DFT results

[HSE06 hybrid DFT] Mg3Y3RhPd2 (P-62m), (10-10) surface, 12.6 Å film (remark: doubtful: it includes the strain energy of another functional's geometry): surface energy = 1.12 J m⁻²
[MS1] SrHOBr (C2/m), (010) surface, 10.6 Å film: calculated band gap = 4.65 eV
[r2SCAN meta-GGA] In₃Ga₂AlSb₆ (P4̄m2, tetragonal), boron substituting for gallium, 1 out of 4: lattice constant a = 4.433 Å, lattice constant c = 18.90 Å, average distance from the dopant site to its 4 nearest neighbors = 2.375 Å, volume change per atom = -3.350 %
[GGA-PBEsol] La₉In₃N₂ (P3̄m1, trigonal), neutral interstitial carbon atom, relative to the pure elements, supercell of 28 atoms: E_f = -0.78 eV
[PET-OMat-S (machine-learned potential)] LuPd₄ (I4/m, tetragonal): ΔE_f = -0.70 eV atom⁻¹
[GGA-PBEsol] AgHg₂AlTe₄ (I4̄2m, tetragonal), gallium substituting for mercury, 1 out of 8 (remark: doubtful): cell spin magnetic moment = 0.236 μB, highest spin moment of any atom = 0.041 μB
[r2SCAN meta-GGA] YMn₂Ge₂ (I4/mmm, tetragonal), neutral vacancy on the yttrium sublattice, supercell size: 25 atoms: average outward relaxation of the first-neighbor shell around the defect = 0.001 Å, maximum displacement of a host atom from its unrelaxed position = 0.034 Å
[GGA-PBEsol] Ir₃Co, (100) surface slab, ca. 8 Å thick, outermost cobalt exchanged for iron (remark: doubtful: the run may have ended in a false, metastable or unconverged electronic or spin state): net magnetization = 0.54 Bohr magnetons per atom
[GGA-PBEsol] Mg₄La₂IrRh (010) surface (Amm2, orthorhombic), 4.1 Å thick film: vacuum work function = 3.04 eV
[optB88-vdW] Cr₅Ir (P4/mmm, tetragonal): density of states N(E) averaged over approximately E_F ± 0.2 eV = 0.963 states/eV per atom, spin polarization near the Fermi level = 8.14 %, highest spin moment of any atom = 0.656 μB
[PBEsol+SOC] Co (0001) surface (P6/mmm, hexagonal), 4.0 Å thick film: density of states N(E) averaged over approximately E_F ± 0.2 eV = 1.406 states/eV per atom, highest spin moment of any atom = 1.821 μB, largest single-atom μ_orb (magnitude) = 0.111 μB
[GGA-PBEsol] TiV₂Mo (F4̄3m, cubic): atomic volume = 14.2 Å^3/atom
[TPSS] Mg₂GeO₄ (Fddd, orthorhombic): calculated width of the largest electronic gap close to E_F = 3.380 eV, calculated gap between the highest occupied and lowest unoccupied levels = 3.380 eV; vs lab value: Mg2GeO4 (spinel, Fd-3m): optical gap 5.1 eV (film, spectroscopic ellipsometry)
[r2SCAN meta-GGA] Mn₄SnO₈ (C2/m, monoclinic), neutral vacancy on the oxygen sublattice (site 2 of 3), supercell size: 26 atoms (remark: not the ground state; doubtful: the cell, or its vacuum, may be too small for this result): average outward relaxation of the first-neighbor shell around the defect = -0.034 Å, maximum displacement of a host atom from its unrelaxed position = 0.963 Å
[r2SCAN meta-GGA] CaIn₂Ga₂ (I4/mmm, tetragonal): density of states N(E) averaged over approximately E_F ± 0.4 eV = 0.265 states/eV per atom
[GGA-PBEsol] Ni₄ZnO₅, (001) surface slab, ~7 Å thick ({110} of the parent cubic lattice), outermost Ni replaced by Co: density of states N(E) averaged over approximately E_F ± 0.2 eV = 1.018 states/eV per atom, spin polarization near the Fermi level = -64.42 %, highest spin moment of any atom = 2.271 μB
[B3PW91] TaNb₇As₃P₅ (C2, monoclinic) (remark: doubtful): calculated width of the largest electronic gap close to E_F = 0.541 eV, calculated gap between the highest occupied and lowest unoccupied levels = 0.541 eV
[r2SCAN+SOC] C40 TaSi₂ (112̄0) surface, 5.6 Å thick film (remark: doubtful: it includes the strain energy of another functional's geometry): surface energy = 2.42 J m⁻²
[rev-vdW-DF2] Nb₃ON₂ (P4/mmm, tetragonal): density of states N(E) averaged over approximately E_F ± 0.4 eV = 0.465 states/eV per atom
[GGA-PBEsol] Ca₃Au₃PSb₂ (P6̄2m, hexagonal): atomic volume = 22.0 Å^3/atom
[r2SCAN+SOC] Sn₃Si₂ (Cm, monoclinic), neutral vacancy on the silicon sublattice (site 2 of 4), silicon-rich, 30 atoms/cell (remark: doubtful: it includes the strain energy of another functional's geometry): E_f = 1.78 eV
[DFT-LDA] Ba₂TeH₂ (I4/mmm, tetragonal) (remark: doubtful): hole conductivity effective mass (directional harmonic mean) = 0.769 m_e
[r2SCAN meta-GGA] MnCo (100) surface (Pmma, orthorhombic), 11.6 Å thick film: surface energy = 3.21 J m⁻²
[GGA-PBEsol] K₂MgGeS₄ (100) surface (I4̄2m, tetragonal), 7.6 Å thick film: valence band maximum below the vacuum level = 6.23 eV
[v2-sregTM] Co₃Ga₄ (0001) surface (R3̄m, rhombohedral), 19.2 Å thick film: vacuum work function = 4.77 eV
[r2SCAN meta-GGA] BaNiGe₂ (112̄0) surface (R3̄m, rhombohedral), 4.1 Å thick film: vacuum work function = 2.94 eV
[r2SCAN meta-GGA] B₄PAs₂Sb (112̄0) surface (R3m, rhombohedral), 6.8 Å thick film: valence band maximum below the vacuum level = 5.33 eV
[r2SCAN meta-GGA] Zr₂PdSi₂ (100) surface (Immm, orthorhombic), 5.7 Å thick film: mean nearest-neighbor separation = 2.540 Å, slab thickness between the outermost nuclei = 3.827 Å, shortest nearest-neighbor distance = 2.336 Å
[TASK] LaH₂Cl (R3̄m, rhombohedral), nanosheet, 2 layers thick: hole conductivity effective mass (directional harmonic mean) = 0.352 m_e
[r2SCAN+rVV10] Lu2SiO5 (P21/c), Cu substituting for Si, 1 in 4: cell spin magnetic moment = 3 μB, highest spin moment of any atom = 1.049 μB
[r2SCAN meta-GGA] Heusler TaNi₂Al (110) surface, 10.5 Å thick film: mean nearest-neighbor separation = 2.488 Å, slab thickness between the outermost nuclei = 8.451 Å, shortest nearest-neighbor distance = 2.442 Å
[optB88-vdW] Ge₃Si₅ (P2/m, monoclinic), antimony substituting for silicon (site 3 of 5), 1 out of 20 (remark: doubtful: it includes the strain energy of another functional's geometry): ΔE_sub = 0.99 eV